La3Cu2Ga4 [C2/m, monoclinic] was studied in HSE12, where its computed band gap equals 0.00 eV. Within SevenNet-0 (machine-learned potential), LiFeSe2 [I41/amd] is found to have a formation energy from the elements of -0.54 eV per atom.